First-principles data

| Crystal | Symmetry | System | Theory | Mean atomic volume [Å^3/atom] |
|---|---|---|---|---|
| RhPt5 | P4/mmm | +1.5% biaxial strain parallel to (001) | PET-OMat-S (machine-learned potential) | 15.5 |